Calculated properties

LDA gives alpha-sodium hexafluoroarsenate (remark: doubtful: the cell is unstable against strain in DFT) a bulk modulus of 41 GPa.
MACE-MPA-0 (machine-learned potential) gives Au4PbBi [F-43m] a bulk modulus of 81 GPa.
PET-MAD-S 1.6 (machine-learned potential) predicts that Pb3Si5Ge8 [Pmm2] has a bulk modulus of 61 GPa.
PBE gives B2 ruthenium monosilicide a bulk modulus of 255 GPa.
MEAM (force field) gives MnCo7 [P4/mmm, tetragonal] a bulk modulus of 193 GPa.
PET-MAD-S 1.6+D3(BJ) (machine-learned potential) gives cubic CsSnBr3 [Pm-3m] a bulk modulus of 23 GPa.
MACE-MPA-0 (machine-learned potential) predicts that LiAgS [P4/nmm, tetragonal] has a bulk modulus of 53 GPa.
r2SCAN gives B2 MgAu [Pm-3m, cubic] a bulk modulus of 93 GPa.